DFT results

Calculations on the reaction C6H4N3* + H2 → benzotriazole + H* at a full inhibitor layer of benzotriazole (bound by benzotriazole + OH* → C6H4N3* + H2O; 2.1 per nm²) on amorphous SiO2 with 4.1 OH per nm² (1.45 nm² cell, gas at 10 Pa) with transition-state theory on ωB97M-V//r2SCAN+rVV10 (remark: r2SCAN+rVV10 missed its lab check on layers' densities and losses; one patch of a glass that a learned potential made; the slab has a lower form) yield an Arrhenius activation energy of the reaction from the adsorbed state at 250 °C of 1.72 eV, a log10(k/s⁻¹) from the adsorbed state at 250 °C of -7.2, a decadic logarithm of the reverse reaction rate constant, k in s⁻¹, at 250 °C of -2.7, an Ea for desorption of the gaseous product (Arrhenius, 250 °C) of 0.86 eV, a log10 k_des (k_des in s⁻¹) for the gaseous product at 250 °C of 9.0 and a log10 of the reactive sticking coefficient at 250 °C of -19.3.